Simulation summary

## β-Si₃N₄(0001) with surface group densities of 6.0 nm⁻² for NH₂ and 6.0 nm⁻² for NH, etch step (*N)SnF3 + HF(g) + H2O(g) → *NH + H2O(g) + SnF4(g) (HF breaking the last Sn-N back bond, with H2O as the proton's relay; once the site has reacted with 2 HF; Sn in place of the reacting Si atom; the site also has a dative bond to *NH; the site also has a dative bond to *NH2), 1.50 nm² surface cell
r2SCAN+rVV10 results
remark: a proton is already shared or passed in the adsorbed state
E_coads(with ZPE) − E_coads(without ZPE) for both molecules before reaction: 0.15 eV

## fluorinated wurtzite ZnO(0001), with 5.6 bridging F per nm², etch step *ZnF + *O + HF(g) + H2O(g) → *ZnF-F + *O-H + H2O(g), where F is shared with Zn and Zn (HF splitting its H-F bond over ZnF and O, with H2O as the proton's relay), at a site with one O that starts bonded to Zn at 1.94, Zn at 2.01, Zn at 2.04 and Zn at 2.05 Å, 1.08 nm² cell
r2SCAN+rVV10 results
remark: the polar slab has an unscreened field
E_coads(with ZPE) − E_coads(without ZPE) for both molecules before reaction: 0.19 eV
change in zero-point energy from isolated reactants to isolated products: 0.11 eV